* LiSr3Tl in Pmmn, #59: Meep, on r2SCAN wire-grid extinction ratio at 248 nm 7.8 dB, wire-grid transmittance at 248 nm 31 %
* Ba2Ir3O8 in R-3m, gap: HSE06, wavelength: 248, period: 100, width: 30, height: 150: Meep, on r2SCAN wire-grid extinction ratio at 248 nm 18.3 dB, wire-grid transmittance at 248 nm 55 %
* Y5Au2 in C2/c, #15: Meep, on r2SCAN wire-grid extinction ratio at 248 nm 17.7 dB, wire-grid transmittance at 248 nm 43 %
* Ba3PdIn2 in C2/c: Meep, on r2SCAN wire-grid extinction ratio at 248 nm 14.6 dB, wire-grid transmittance at 248 nm 39 %
* PdBi in P6_3/mmc, #194: Meep, on r2SCAN wire-grid extinction ratio at 248 nm 17.8 dB, wire-grid transmittance at 248 nm 42 %
* Ruddlesden-Popper Sr2MnO4: Meep, on r2SCAN with the gap of HSE06 wire-grid extinction ratio at 248 nm 22.5 dB, wire-grid transmittance at 248 nm 49 %
* BeB2C2 in Pmmn, #59: Meep, on r2SCAN with the gap of HSE06 wire-grid extinction ratio at 248 nm 50.3 dB, wire-grid transmittance at 248 nm 40 %
* La4ZrN5 in I4, #79, gap: HSE06, wavelength: 248, period: 100, width: 30, height: 150: an index that was given by hand (remark: with an index that was given by hand) wire-grid extinction ratio at 248 nm 34.8 dB, wire-grid transmittance at 248 nm 45 %, film's refractive index n at 248 nm 2.53, film's extinction coefficient k at 248 nm 1.38